Simulation summary

GGA-PBE predicts that Al2NP (P3m1, trigonal) has a lowest optical phonon at the zone centre (negative if imaginary) of 148.1 cm⁻¹.
LDA predicts that CuAu-ordered InGaP2 (P-4m2, tetragonal) has a lowest optical phonon at the zone centre (negative if imaginary) of 77.36 cm⁻¹.
SevenNet-0+D3(BJ) (machine-learned potential) gives Sc3AlN4 (P-43m, cubic) (uniaxially strained by -0.75% along [110]) a lowest optical phonon at the zone centre (negative if imaginary) of 209.9 cm⁻¹.
GGA-PBEsol gives CuAu-type copper indium selenide (at 1 GPa) (remark: doubtful) a lowest optical phonon at the zone centre (negative if imaginary) of 33.77 cm⁻¹.